Computed values

GGA-PBE run on ordered Hf0.5Zr0.5H2 (Imma) finished: electronic density of states near the Fermi level (within about 0.4 eV) = 0.232 states/eV per atom
GGA-PBEsol run on ordered Zn0.5Hg0.5Te (P-4m2) finished: compression modulus = 46 GPa
GGA-PBE run on Ba2PbTiO6 (P4mm) finished: calculated maximum bandgap in the neighbourhood of the Fermi energy = 0.898 eV, calculated occupied-unoccupied gap = 0.898 eV
LDA run on rocksalt strontium oxide (Fm-3m) finished: a-axis lattice constant = 5.079 Å, ρ = 5.253 g/cm³, average nearest-neighbor distance ⟨dNN⟩ = 2.540 Å, shortest interatomic distance = 2.540 Å [experiment: a = 5.14 Å (rock salt, 298 K), density = 4.99 g/cm³ (rock salt, 300 K, X-ray density)]